* Cd6S3TeSe2 (10-10) surface in P31m, 19.5 Å thin film: CHGNet 0.3.0 (machine-learned potential) surface energy 0.1 J/m²
* willemite-II silicon nitride in I-43d, In substituting for Si, 1/12 substitution: RPBE net spin moment of the cell 0.996 μB, largest spin moment on one atom 0.044 μB
* Al2SeS in P63mc, sheet, 2 layers: PBE+D3(BJ) hole mass (harmonic mean over directions) 3.752 m_e
* PtPdSi2 in Pmc21: GGA-PBE bulk modulus 162 GPa
* Zr2Ti2VN5 (010) surface in Imm2, 6.5 Å thin film: r2SCAN meta-GGA (remark: doubtful: it includes the strain energy of another functional's geometry) surface energy 1.5 J/m²
* CuPt-ordered GaP0.5As0.5 (11-20) surface in R3m, 6.0 Å thin film: PET-OMat-S (machine-learned potential) surface energy 0.7 J/m²
* hexagonal vanadium diboride, P substituting for B, 1/16 substitution: GGA-PBEsol density of states within about 0.4 eV of the Fermi level 0.448 states/eV per atom
* ordered Cd0.8Hg0.2Te (100) surface in Imm2, 7.0 Å thin film: MACE-MPA-0+D3(BJ) (machine-learned potential) surface energy 0.3 J/m²